compound & case & theory & remark & reverse E$_a$ relative to isolated adsorbed products [eV] & transition-state destabilisation relative to the clean surface, both energies referenced to the gas (positive = less stable) [eV] \\
\hline
MoO$_2$F* dissociation to MoO$_2$* + F* on Si/Mo(110) with 16.9 Si atoms/nm² & slab area 1.12 × 10⁻¹⁴ cm² per cell & r2SCAN+rVV10//rev-vdW-DF2 & the same calculation in rev-vdW-DF2 missed its lab check on clean surfaces' barriers; the barrier may be too high, as the path starts above the reactants' lowest state & 1.48 & 2.51 \\